| Formula | Space group | System | measured | Theory | Remark | Result |
|---|---|---|---|---|---|---|
| Sc3Hf2N4 | #12 | - | - | vdW-DF2 | - | density of states within about 0.2 eV of the Fermi energy 0.332 states/eV per atom |
| Si2SO3 | #5 | - | - | MACE-MPA-0 (machine-learned potential) | - | arithmetic mean of the Voigt and Reuss shear moduli 30.08 GPa; Young's modulus E in the Hill approximation 70.06 GPa; mixing energy relative to SiS2 and SiO2 in the I-42d structure 89.66 meV per atom; νH 0.164; aggregate compressional wave velocity VP 5.732 km s⁻¹; isotropic aggregate VS 3.633 km s⁻¹ |
| Au2SnBi | #187 | - | - | DFT-PBEsol | - | formation energy from the elements -0.12 eV/atom |
| MgC2 | #136 | (100)-oriented surface, d_slab = 3.9 Å | - | DFT-PBEsol | - | ionization energy 6.55 eV |
| TaW4Ir5 | P4/mmm | neutral Ta vacancy, 40-atom cell, from the pure elements | - | r²SCAN+SOC | doubtful | defect formation energy 2.99 eV |
| Ca2AgIn | #51 | (110)-oriented surface, d_slab = 9.1 Å | - | DFT-PBEsol | - | avg. NN distance rNN 3.054 Å; film thickness (nucleus to nucleus) 7.821 Å; shortest interatomic distance d_min 2.928 Å |
| Co9Se8 | #139 | - | - | WC | - | density of states within about 0.4 eV of the Fermi energy 0.551 states/eV per atom |
| Ba2NdCu2NbO8 | #123 | Sr_Ba, substitution level 1/4 | - | DFT-HSE06 | - | M_tot per cell 6 μB; largest on-site spin moment 2.921 μB |
| CoPd3Ni4 | #139 | (100)-oriented surface, d_slab = 5.5 Å | - | DFT-PBEsol | - | net magnetization 0.77 μB per atom |
| W2S3Te | - | Bi_W (next to 5 S and 1 Te) in a sheet, substitution level 1/12 | - | DFT-HSE06 | doubtful | ionization energy 5.76 eV |
| LiZrSe2 | #164 | (10-10)-oriented surface, d_slab = 9.6 Å | - | DFT-r2SCAN | - | avg. NN distance rNN 2.654 Å; film thickness (nucleus to nucleus) 8.621 Å; shortest interatomic distance d_min 2.558 Å |
| Ta2WCu | #123 | - | - | r²SCAN+SOC | - | cell volume per atom 15.9 Å³/atom |
| Cd3Zn2S4Te | #44 | neutral V_Cd (site 3 of 3), simulation box of 30 atoms | - | DFT-r2SCAN | - | avg. 1NN radial relaxation around the defect (+ outward, − inward) -0.094 Å; maximum host-atom displacement 0.175 Å |
| In8P5As3 | Cm | Fe substituting for In (site 5 of 6), 1 in 16 | - | DD-r²SCANH | doubtful: the k-points may have missed a band edge, or a crossing of bands | calculated maximum gap around the Fermi energy 0.906 eV; calculated gap between the highest occupied and lowest unoccupied levels 0.906 eV |
| MoGaO3 | #15 | (001)-oriented surface, d_slab = 7.8 Å | - | PBEsol+DMFT | not the ground state | largest local d moment surviving at long times in the paramagnet 2.762 μB; maximum equal-time d-shell moment 2.932 μB |
| GaAl2P3 | #9 | - | - | PET-OMAD-S (machine-learned potential) | - | cell volume per atom 20.4 Å³/atom |
| MgZnSn | #36 | Ga_Zn, substitution level 1/8 | - | DFT-HSE06 | - | substitution energy E_sub 0.21 eV |
| SrAl | P63/mmc | - | - | PET-MAD-S 1.6 (machine-learned potential) | - | cell volume per atom 37.1 Å³/atom |
| YAu2Si2 | #139 | Sb_Si, substitution level 1/10 | - | LAK | - | density of states within about 0.4 eV of the Fermi energy 0.209 states/eV per atom |
| 3R-WS2 | R3m | sheet, 2 layers | bulk WS2 (3R, R3m): smallest direct gap 2.06 eV (77 K, A exciton transition energy, exciton binding not added) | evGW0@r²SCAN | - | calculated minimum vertical band gap 2.705 eV |
| TaRuPt2 | #123 | W_Ta, substitution level 1/8 | - | DFT-r2SCAN | - | substitution energy E_sub 1.96 eV |
| Cs2LiCrBr6 | #164 | (10-10)-oriented surface, d_slab = 19.3 Å | - | DFT-r2SCAN | - | surface energy 0.12 J/m² |
| Ag5Al3 | #115 | neutral B_i, simulation box of 32 atoms | - | DFT-PBEsol | - | density of states within about 0.4 eV of the Fermi energy 0.291 states/eV per atom |
| Cu4ScInAl2Se8 | Amm2 | - | - | DFT-r2SCAN | - | reciprocal of the direction-averaged inverse hole effective mass 0.396 m0; mixing energy relative to Cu2ScAlSe4 and Cu2InAlSe4 in the I-42m structure 0.473 meV per atom |